α-Ta2C (space group P-3m1) (-1.5% biaxial strain in the (10-10) plane) was studied in HSE06 (remark: doubtful), where its ⟨v_F⟩ equals 5.197 10⁵ m/s. AlAgPtRu (space group No. 216) was studied in rVV10, where its ⟨v_F⟩ equals 2.475 10⁵ m/s, its spin polarization P close to the Fermi level equals -30.15 % and its maximum site-projected spin moment equals 0.577 μ_B. Ir₃Ru (space group No. 221) was studied in vdW-DF (remark: doubtful), where its ⟨v_F⟩ equals 6.105 10⁵ m/s. Within LDA, I (space group I4/mmm) (remark: doubtful) is found to have a ⟨v_F⟩ of 12.94 10⁵ m/s. In₂CaSb (space group No. 123) (external pressure of 3 GPa) was studied in HSE06 (remark: doubtful), where its ⟨v_F⟩ equals 7.233 10⁵ m/s. ZnY₂Si (space group No. 123) (keeping the La₂ZnSi lattice) was studied in PBEsol, where its ⟨v_F⟩ equals 3.604 10⁵ m/s. SnHf₂ (space group No. 139) was studied in HSE06, where its ⟨v_F⟩ equals 4.439 10⁵ m/s. Within r2SCAN, PtNi (space group Pmmn) (remark: doubtful) is found to have a ⟨v_F⟩ of 3.211 10⁵ m/s. WScB₂ (space group No. 38) was studied in PBEsol (remark: doubtful), where its ⟨v_F⟩ equals 4.760 10⁵ m/s. SnAgSr (space group No. 187) was studied in HSE06 (remark: doubtful), where its ⟨v_F⟩ equals 9.674 10⁵ m/s. Pb₂ZnTi (space group No. 123) was studied in WC (remark: doubtful), where its ⟨v_F⟩ equals 4.896 10⁵ m/s. PdTiGe (space group No. 187) was studied in OFR2 (remark: doubtful), where its ⟨v_F⟩ equals 3.112 10⁵ m/s. B2 AlIr was studied in SCAN+rVV10 (remark: doubtful), where its ⟨v_F⟩ equals 4.415 10⁵ m/s. AgPd (space group No. 59) was studied in rev-vdW-DF2, where its ⟨v_F⟩ equals 3.980 10⁵ m/s, its arithmetic mean of the Voigt and Reuss shear moduli equals 47.20 GPa, its polycrystalline Young's modulus (Hill) equals 126.9 GPa, its Hill-averaged Poisson ratio equals 0.344, its longitudinal wave velocity of the polycrystalline aggregate equals 4.263 km s⁻¹ and its polycrystalline transverse sound velocity equals 2.078 km s⁻¹. Within optB88-vdW, ZrMoN2 (space group P4/mmm) (remark: doubtful) is found to have a ⟨v_F⟩ of 4.646 10⁵ m/s. L12 Pt3Ag (space group Pm-3m) (+0.5% uniaxial strain along [110]) was studied in SCAN, where its ⟨v_F⟩ equals 4.192 10⁵ m/s. Ni3Fe (space group I4/mmm) was studied in MS1, where its ⟨v_F⟩ equals 3.222 10⁵ m/s, its spin polarization P close to the Fermi level equals -60.04 % and its maximum site-projected spin moment equals 3.040 μ_B. When Ni3Fe (phase not stated) is measured, the ordered moment is 2.91 μB (for Fe). Within LDA, In₂ZnAg (space group No. 166) (under biaxial strain of +1.2% in the (0001) plane) (remark: doubtful) is found to have a ⟨v_F⟩ of 9.607 10⁵ m/s. Within MVS, AlInZrV (space group No. 99) (remark: doubtful) is found to have a ⟨v_F⟩ of 3.222 10⁵ m/s. Within LDA (VWN), PuRh3 (space group Pm-3m) is found to have a ⟨v_F⟩ of 1.030 10⁵ m/s. Within LDA, InSb (space group No. 194) (external pressure of 1 GPa) (remark: doubtful) is found to have a ⟨v_F⟩ of 8.543 10⁵ m/s. L12 Cu₃Pt ((110)-plane biaxial strain: +2%, cell clamped out of plane) was studied in r2SCAN (remark: doubtful), where its ⟨v_F⟩ equals 5.674 10⁵ m/s. Within r2SCAN, SnCuAg₂ (space group No. 156) (remark: doubtful) is found to have a ⟨v_F⟩ of 9.513 10⁵ m/s. Cu₃Au (space group No. 25) was studied in r2SCAN (remark: doubtful), where its ⟨v_F⟩ equals 9.307 10⁵ m/s.